DFT (PBEsol) gives RhCo3 (space group P-6m2) a magnetic moment per atom of 1.4 Bohr magnetons per atom.

DFT (PBEsol) gives LuZn₂SbO₆ (space group R3, no. 146) a min. optical phonon freq. at Γ (imag. as negative) of 88.94 cm^-1, a mean clamped-ion dielectric constant of 4.521, an orientationally averaged refractive index in the long-wavelength limit of 2.126 and a refractive index difference ne − no of -0.034.